- FeCoSe3 (space group Cmc21): MS-B86bl computed energy gap 0.0 eV
- FeZn (space group P4/mmm, No. 123): optB88-vdW computed energy gap 0.0 eV
- Ca2LaNbO6 (space group C2/m): sX-LDA computed energy gap 4.3 eV
- BaAsF (space group Cmcm, No. 63): HSE12 computed energy gap 0.0 eV
- Sc4Ni3In (space group R-3m, No. 166), same cell size and shape as Sc4Pd3In: HSE06 computed energy gap 0.0 eV
- C8H16N2O8S2 (space group P-1, No. 2), at p = 4.5 GPa: r²SCAN+D3(BJ) computed energy gap 3.3 eV
- InBi (space group P4/nmm, No. 129), (100) in-plane biaxial strain of +4.5%, no out-of-plane cell relaxation: PBEsol+D3(BJ) computed energy gap 0.0 eV
- ZrPd5Ga (space group P4/mmm, No. 123), +1% axial strain in the [001] direction: r²SCAN+SOC computed energy gap 0.0 eV
- In2Al6As6BiSb (space group Cm, No. 8), +4.5% shear, axes [100] and [010]: TM computed energy gap 0.3 eV
- SnMo3Se2Te6 (space group P3m1, No. 156): N12 computed energy gap 0.0 eV
- WGeO4 (space group Pnna, No. 52), (001) in-plane biaxial strain of +2%, no out-of-plane cell relaxation: HSE06 computed energy gap 2.2 eV
- Co4NiCu5 (space group P3m1): HSE06 computed energy gap 0.0 eV
- YPd5Al4 (space group P4/mmm, No. 123), same cell size and shape as ScPd5Al4: HSE03 computed energy gap 0.0 eV
- Co5NiGe4 (space group Pm, No. 6): PBEsol computed energy gap 0.0 eV
- C6H16Al2Cl4N2 (space group P-1, No. 2), +0.5% axial strain in the [010] direction: rVV10 computed energy gap 5.2 eV
- Ta5Ti3 (space group Im-3m, No. 229), same cell size and shape as Ta5W3: r²SCAN-L computed energy gap 0.0 eV
- Mg2PdO4 (space group Cmmm, No. 65): HSE06 computed energy gap 3.5 eV
- Ca4ZnO5 (space group I4, No. 79): HSE06 computed energy gap 4.8 eV
- Ag2ZrSe3 (space group Cmc21): PBEsol computed energy gap 0.6 eV
- TiWCo3 (space group Cc): HSE06 computed energy gap 0.0 eV
- Ni2Cu (space group P-3m1, No. 164), +1.5% biaxial strain parallel to (0001): LDA (VWN) computed energy gap 0.0 eV
- rock-salt YSe (space group Fm-3m), +0.8% uniaxial strain along [001]: M06-SX computed energy gap 0.0 eV; vs observed: unstrained YSe (Fm-3m): band gap 0 eV (a metal, no gap)
- 3R-CaGe2 (space group R-3m, No. 166): PBEsol+D3 computed energy gap 0.0 eV
- Sc4BiSe3 (space group Pmmm, No. 47), +1.2% axial strain in the [010] direction: HLE17 computed energy gap 0.0 eV